Calculated properties

| Compound | Theory | Remark | Index of refraction at 1550 nm |
|---|---|---|---|
| amorphous Ge50As18Se32 | r²SCAN with HSE06's shift | a learned potential made the glass | 4.150 |